Ta2NbW3 (Cmmm, No. 65), neutral Ta on the Nb site (Ta_Nb), 36-atom supercell, referenced to the pure elements by r²SCAN+SOC (remark: doubtful: it includes the strain energy of another functional's geometry) → formation energy -0.14 eV
BaCu (R-3m), neutral Cu vacancy, 28-atom cell, Ba-rich by WC (remark: doubtful: it includes the strain energy of another functional's geometry) → formation energy 0.80 eV
Ag4GeSb3Te8 (R-3m, No. 166), neutral missing Ag atom (v_Ag) (site 2 of 2), 32-atom supercell, referenced to the pure elements by r²SCAN+SOC (remark: doubtful: it includes the strain energy of another functional's geometry) → formation energy -0.06 eV
CeCr4Mn3O12 (Im-3, No. 204), neutral missing Mn atom (v_Mn), 40-atom supercell, referenced to the pure elements by PBEsol (remark: not the ground state) → formation energy 1.78 eV
Y2GaSi2 (P4/mbm), neutral Si-on-Ga antisite, 30-atom cell, from the pure elements by HSE06 (remark: doubtful: it includes the strain energy of another functional's geometry) → formation energy 0.67 eV
Hf2Zr2TiS10 (Cm), neutral Ti-on-Zr antisite (site 2 of 2), 30-atom cell, from the pure elements by SevenNet-0+D3(BJ) (machine-learned potential) → formation energy 0.68 eV
BaPdCu5P2 (P4/mmm), neutral P-on-Pd antisite, 36-atom cell, from the pure elements by HSE06 (remark: doubtful: it includes the strain energy of another functional's geometry) → formation energy 0.03 eV
ScHf2Ga9 (P4/mmm, No. 123), neutral missing Sc atom (v_Sc), 48-atom supercell, referenced to the pure elements by HSE06 (remark: doubtful: it includes the strain energy of another functional's geometry) → formation energy 2.12 eV
V5O12 (P1, No. 1), neutral Li in an interstitial position (Li_i), 34-atom simulation cell, O-rich chemical potentials by SCAN+rVV10 (remark: doubtful: it includes the strain energy of another functional's geometry) → formation energy -3.69 eV
RhCo6Ni2Al3 (Fmmm, No. 69), neutral Al on the Co site (Al_Co) (next to 4 Al, 4 Co, 2 Ni and 2 Rh), 36-atom supercell, referenced to the pure elements by PBEsol (remark: doubtful: it relaxed to a cell whose proportions differ from the given one's by over 8%) → formation energy -0.86 eV
Sc4BiSb2 (I-42d, No. 122), neutral H in an interstitial position (H_i), 28-atom supercell, referenced to the pure elements by OFR2 (remark: doubtful: it includes the strain energy of another functional's geometry) → formation energy -0.30 eV
RhCu7 (Fm-3m, No. 225), neutral Cu on the Rh site (Cu_Rh), 32-atom simulation cell, Rh-rich chemical potentials by HSE06 (remark: doubtful: it includes the strain energy of another functional's geometry) → formation energy -0.07 eV
Sc4Ni5Zn (P4/mmm, No. 123), neutral C in an interstitial position (C_i), 40-atom supercell, referenced to the pure elements by r²SCAN+rVV10 (remark: doubtful) → formation energy -0.43 eV
NbRuCoAl (P4mm), neutral Al vacancy (site 2 of 3), 48-atom cell, from the pure elements by r2SCAN (remark: not the ground state) → formation energy 3.95 eV
K2NiPbN6O12 (Fm-3), neutral N vacancy, 44-atom cell, from the pure elements by vdW-DF-cx (remark: doubtful: it includes the strain energy of another functional's geometry) → formation energy 1.54 eV
Cu2MnSiSe4 (I-42m, No. 121), neutral Li in an interstitial position (Li_i), 32-atom supercell, referenced to the pure elements by r²SCAN+rVV10 → formation energy -0.02 eV
Ge4Bi3InTe10 (Pm), neutral Te vacancy (site 5 of 10), 36-atom cell, from the pure elements by r²SCAN+rVV10 → formation energy 1.49 eV
MgLa2Au3Ga4 (P-4m2), neutral Ga vacancy (site 2 of 3), 30-atom cell, from the pure elements by HSE06 (remark: doubtful: it includes the strain energy of another functional's geometry) → formation energy 1.60 eV
NaZr2TiF11 (C2/m, No. 12), neutral missing F atom (v_F) (site 2 of 5), 30-atom supercell, referenced to the pure elements by SevenNet-0 (machine-learned potential) → formation energy 5.68 eV
TiTaWMo (F-43m, No. 216), neutral missing Mo atom (v_Mo), 32-atom supercell, referenced to the pure elements by HSE06 (remark: doubtful: it includes the strain energy of another functional's geometry) → formation energy 3.00 eV
MgFeIr2 (Fm-3m, No. 225), neutral missing Fe atom (v_Fe), 32-atom supercell, referenced to the pure elements by AM05 (remark: doubtful: it includes the strain energy of another functional's geometry) → formation energy 3.20 eV
W2SnS4Se2, neutral W vacancy (next to 3 S and 3 Se) in a sheet, 27-atom cell, from the pure elements by LAK (remark: doubtful: it includes the strain energy of another functional's geometry) → formation energy 4.47 eV
IrRh3 (Pmmm, No. 47), neutral Ir on the Rh site (Ir_Rh) (next to 2 Ir and 10 Rh), 32-atom simulation cell, Ir-rich chemical potentials by HSE06 (remark: doubtful: it includes the strain energy of another functional's geometry) → formation energy -0.02 eV
Pb3Sn3SSe5 (P3m1, No. 156), neutral Sn on the Se site (Sn_Se) (site 2 of 5), 36-atom supercell, referenced to the pure elements by HSE06 (remark: doubtful: it includes the strain energy of another functional's geometry) → formation energy 2.56 eV